Simulation summary

r2SCAN+rVV10 run on pristine Mo(110), reaction Al(iBu)3 → C12H26Al* + H* (by C-H scission; Al(iBu)3 = triisobutylaluminium), slab cell with a surface area of 1.54 nm² finished: dTS(C–H) of the bond cleaved in the reaction = 1.68 Å, lower bound on the magnitude of the imaginary vibrational frequency at the transition state = 828 cm^-1
rev-vdW-DF2 run on bare α-Al2O3(0001), ordered monolayer of the thiol C2H6S (R-SH → RS* + H*, R = ethyl, H* on a surface anion), 5.11 molecules per nm², 1 per cell (remark: not checked against measurements) finished: reaction energy per molecule relative to the uncoated surface and gas-phase molecules (negative = favorable) = -1.55 eV, grafting energy per unit area from the vapour onto the ungrafted surface (negative = favourable) = -7.9 eV/nm²
DFT-HSE06 run on baddeleyite (ZrO2), W_Zr defect, total magnetic moment 1 μB for q = +1 and 2 μB for q = 0 (remark: such energies were too low in their lab check) finished: vertical emission energy for radiative capture of an electron by the defect in charge state +1 = 0.78 eV, vertical photoionization energy for electron emission from charge state 0 = 2.71 eV
PBE0-D3(BJ)//ωB97X-D3(BJ) run on gas-phase dissociative ionization e⁻ + TaPhF4 → TaPhF3⁺ + F + 2 e⁻ (remark: not checked against measurements) finished: thermodynamic energy threshold E_thr at 0 K = 12.48 eV
DFT-r2SCAN run on Zn-Si co-doped wurtzite AlN with 8.33% Zn and 8.33% Si on the cation sites, (0001) film, +2% biaxial strain, one Al40Zn4Si4N48 SQS (remark: the same calculation in r2SCAN+rVV10 missed its lab check) finished: electromechanical coupling coefficient k_t² = 9.5 %
PBEsol ΔSCF on r2SCAN+rVV10 geometries run on bare Ir(111), N atom (bonded to H and 2 C, and to Ir of the surface) of intact adsorbed pyrrole, coverage 0.98 per nm² (remark: not checked against measurements) finished: core-level N 1s binding-energy shift (relative to N bonded to H and 2 C in gaseous pyrrole, after adding the adsorbate-free surface's work function) = -0.22 eV
r2SCAN + Boltzmann transport with a constant mean free path run on LaAuGe (space group P6_3mc), r2SCAN-relaxed structure (remark: not checked against measurements) finished: transverse Lorentz-force magnetoresistance Δρ/ρ (mean over three axes, B × MFP = 100 T nm) = 1.2 %, transverse Lorentz-force magnetoresistance Δρ/ρ (mean over three axes, B × MFP = 1000 T nm) = 81 %, longitudinal orbital magnetoresistance Δρ/ρ at Bℓ = 100 T nm, averaged over three axes = 0.032 %, longitudinal orbital magnetoresistance Δρ/ρ at Bℓ = 1000 T nm, averaged over three axes = 0.68 %
RPBE-D3//r2SCAN+rVV10 run on SiH3(NMe2) adsorbed on bare In0.5Ga0.5As(110), non-dissociative adsorption, θ = 0.69 nm⁻² (remark: the same calculation in r2SCAN+rVV10 missed its lab check; the alloy is an ordered stand-in) finished: adsorption energy E_ads (negative = exothermic) = -0.72 eV
a collision-limit estimate on ωB97M-V//PBE0-D3(BJ) run on gas-phase reaction GeHEt3 → GeHEt2 + Et (remark: not checked against measurements) finished: upper-bound log10 k(p→∞) at 200 °C, with k in s⁻¹ = -14.2, upper-bound log10 k(p→∞) at 300 °C, with k in s⁻¹ = -8.2, upper-bound log10 k(p→∞) at 400 °C, with k in s⁻¹ = -3.9
rev-vdW-DF2 run on substitutional Ta on the W site in freestanding 2H-WS2 monolayer (remark: not checked against measurements) finished: neutral formation energy from bcc Ta and bcc W = -0.42 eV
LAK on r2SCAN geometries run on amorphous oxide of In and Zn in the atomic ratio 2:1, In atom (neighbours O at 2.10, 2.12, 2.12 and 2.18 Å; H at 1.75 Å; nearest metal In at 3.22 Å; 1.75 Å from the defect) at interstitial H (charge -1; as H on metal; nearest metals In at 1.8 Å, In at 1.9 Å, Zn at 2.9 Å, In at 3.0 Å and Zn at 3.4 Å) (remark: such values missed their lab check, which had only other elements; a learned potential made the glass; usually not the lowest form at this charge; the sign means little, as η is near 1) finished: nuclear quadrupole interaction constant C_Q(¹¹⁵In) = -273 MHz, quadrupolar asymmetry parameter ηQ = 0.93
PBEsol ΔSCF on HSE06 geometries run on model of the nitrided Si(001)–SiO2 interface, Si atom (bonded to 3 O at 1.62 to 1.65 Å and 1 N at 1.74 Å; 4.4 Å into the amorphous SiO2 from the interface) in a stack (remark: atoms' shifts narrowly missed their lab check; one small model of the interface; the frozen core made Si's shifts 12% too large in test molecules; includes this model's interface dipole) finished: silicon 2p binding energy minus its average over the interior of the Si layer = 3.80 eV, Si 2p BE shift due to initial-state effects, relative to the average BE inside the Si = 1.71 eV, ΔBE(Si 2p) from final-state screening (vs. silicon interior average) = 2.09 eV